When Ga2AlSb2As (space group Cm) is calculated with DFT-PBEsol, the energy relative to the composition-weighted average of Ga2AlSb3 and Ga2AlAs3 in their Cm forms is 17.38 meV per atom.